Simulation summary

r²SCAN+rVV10 predicts that the reaction B-O + CH3OH → B-OCH3 + H-O of one molecule with one B-O bond in borophosphosilicate glass (BPSG) with 3 B and 2 P atoms per 14 Si atoms (Si28B6P4O75 cell) (at one 1.35 Å bond picked for a low product, with the attacked B bonded to 3 O, and the leaving O to 1 B and 1 Si at an angle of 155° to the bond, in the product) (remark: the glass is a bond-switching model; other bonds change too) has a net Bader charge of the boron atom under attack of 2.42 e, a q_Bader(leaving O) of -1.51 e, a partial charge (Bader) on the molecule's O of -1.38 e and a QTAIM charge of the transferred H atom of 0.70 e.

r²SCAN+rVV10 predicts that the reaction B-O + HCl → B-Cl + H-O of one molecule with one B-O bond in borosilicate glass with a 4:15 molar ratio of boron to silicon (model composition Si30B8O72) (in the product state for a representative 1.36 Å B–O bond, attacked B coordinated by 3 O, leaving O by 1 B and 1 Si at 149° to the bond) (remark: the glass is a bond-switching model; the attacked bond doesn't fully break) has a net Bader charge of the boron atom under attack of 2.35 e, a q_Bader(leaving O) of -1.47 e, a partial charge (Bader) on the molecule's Cl of -0.73 e and a QTAIM charge of the transferred H atom of 0.68 e.